crystal & symmetry & case & method & remark & result \\
\hline
Zr4TaNb3N8 & Amm2 & neutral Nb vacancy (site 1 of 3), 32-atom cell & optPBE-vdW & - & N(E) within ~0.4 eV of E$_F$ 0.388 states/eV per atom \\
Ge1 In4 S3 (100) & Pmmn, no. 59 & 5.5 Å slab & r2SCAN+SOC & doubtful: it includes the strain energy of another functional's geometry & surface energy γ 0.26 J/m2 \\
Pb3 S2 Se1 (100) & Immm, no. 71 & 8.4 Å slab & optPBE-vdW & doubtful: it includes the strain energy of another functional's geometry & surface energy γ 0.41 J/m2 \\
Au1 Cu2 In4 (100) & C2/m, no. 12 & 3.6 Å slab & HISS & doubtful & vacuum work function 3.97 eV \\
Nb3 S4 & P-3m1, no. 164 & freestanding sheet, 1L & rVV10 & - & heat of formation -1.11 eV/atom \\
Fe4ZnGa & C2/m & - & BEEF-vdW & - & N(E) within ~0.2 eV of E$_F$ 0.386 states/eV per atom; spin polarization around the Fermi energy 16.76 %; maximum site-projected spin moment 2.322 Bohr magnetons \\
Fe1 K1 O6 Ti2 & C2/c, no. 15 & - & DFT-HSE06 & not the ground state & theoretical widest band gap in the vicinity of the Fermi level 3.897 eV; theoretical HOMO-LUMO gap 3.897 eV; maximum site-projected spin moment 3.954 Bohr magnetons \\
VPt3S3Se5 & Cm & sheet, 1 layer & GAM & - & theoretical E$_g$ 0.27 eV \\
F13 K1 Sb4 & I-4, no. 82 & neutral vacancy on the F sublattice (site 4 of 4), 36-atom cell, μ$_i$ = μ$_i$(pure element) & DFT-PBEsol & - & defect formation energy 4.58 eV \\
Ni8 Pt1 Si3 & P1, no. 1 & far configuration & DFT-HSE06 & doubtful: it includes the strain energy of another functional's geometry & energy of the pair relative to the two isolated defects -0.406 eV \\
Ga2 Mg2 S5 & P-3m1, no. 164 & freestanding sheet, 1L & r2SCAN+rVV10 & - & CBM depth below vacuum 3.77 eV \\
Ag1 Au3 Pd3 (10-10) & P6$_3$/m, no. 176 & 12.9 Å slab & DFT-HSE06 & - & N(E) within ~0.2 eV of E$_F$ 0.255 states/eV per atom \\
N4 Y1 Zr4 & I4/m, no. 87 & - & DFT-r2SCAN & - & N(E) within ~0.4 eV of E$_F$ 0.332 states/eV per atom \\
H2 Pd1 Zr2 & - & (100)-oriented film, t ≈ 8 Å, outermost H atoms replaced with Br & DFT-HSE06 & - & vacuum work function 3.61 eV \\
Be1 K4 P2 & R-3m, no. 166 & Sb atom occupying a P lattice site, sublattice concentration 1/14 & DFT-r2SCAN & - & lattice parameter a 5.599 angstrom; c 25.34 angstrom; average distance from the impurity site to its closest neighbour 2.280 angstrom; ΔV$_{atom}$/V$_{atom}$ 1.811 % \\
As1 Ba2 Mg1 Sb1 & - & (100)-oriented film, around 10 Å in thickness, indices relative to the ordered structure's axes, outermost Ba exchanged for Sr & DFT (LDA) & - & CBM depth below vacuum 3.19 eV \\
Ge4 S1 Se3 & P2$_1$, no. 4 & Sb atom occupying a Se lattice site (site 1 of 3), sublattice concentration 1/12 & rVV10 & - & ΔE$_{sub}$ 1.57 eV \\
In5 Ni1 & I4/mcm, no. 140 & - & DFT-r2SCAN & - & lattice parameter a 7.005 angstrom; c 10.84 angstrom \\
N8 Re1 Si5 & P1, no. 1 & near configuration & WC & doubtful & theoretical widest band gap in the vicinity of the Fermi level 0.816 eV \\
As5 Ba6 H6 Mg6 P1 & P31m, no. 157 & - & vdW-DF-cx & doubtful: it includes the strain energy of another functional's geometry & energy relative to the composition-weighted average of BaMgAsH and BaMgPH in their P3m1 forms 0.470 meV per atom \\
Cu1 Ge1 P1 S1 (11-20) & R3m, no. 160 & 5.6 Å slab & HISS & doubtful & theoretical smallest direct gap 0.579 eV \\
Ga1 K1 S2 & Pna2$_1$, no. 33 & - & MACE-MPA-0 (machine-learned potential) & - & volume per atom 26.3 Å³ per atom \\
Au1 La3 Rh1 (100) & Cmcm, no. 63 & 8.2 Å slab & DFT-HSE06 & - & N(E) within ~0.2 eV of E$_F$ 0.859 states/eV per atom \\
Ca3Cu2Zn2P4 & P-3m1 & Si substituting for P (3-fold site), 1 in 12 & r2SCAN+D3(BJ)-ATM & - & ΔE$_{sub}$ 1.70 eV \\